First-principles data

At the r²SCAN+D4 level, CS₃Cl₄ (P-1, #2) shows a volume per atom of 28.6 Å^3/atom.
At the r2SCAN meta-GGA level, Cu₇O₈ (Fm-3m, #225) shows a volume per atom of 12.2 Å^3/atom.
At the r2SCAN meta-GGA level, AgBiO₂ (R-3m, #166) shows a volume per atom of 18.4 Å^3/atom.
At the r²SCAN+rVV10 level, Cs₃P₇ (R3, #146) shows a volume per atom of 34.6 Å^3/atom.